DFT results

shorted Hf₀.₅Zr₀.₅O₂ FeCAP (Pca21 phase, (001) orientation) with RuAl(110) on both sides, 8 cation planes thick, ordered alloy, CsCl-type RuAl strained to fit the film, abrupt single-domain model, polarization counted from cubic fluorite, with 1/2 O removed for each outermost cation at its top interface, polarized away from the top interface, at the interface that the polarization points toward
functional: r²SCAN+rVV10
remark: not checked against measurements; the film reconstructed here
areal density of contacts between zirconium in the film and aluminum in the electrode: 6.3 per nm²
smallest interatomic separation between film-side Zr and electrode-side Al: 2.82 angstrom
mean contact distance between the film's zirconium and the electrode's aluminum atoms: 3.03 angstrom
areal density of contacts between hafnium in the film and aluminum in the electrode: 6.3 per nm²
smallest interatomic separation between film-side Hf and electrode-side Al: 2.84 angstrom
mean contact distance between the film's hafnium and the electrode's aluminum atoms: 3.19 angstrom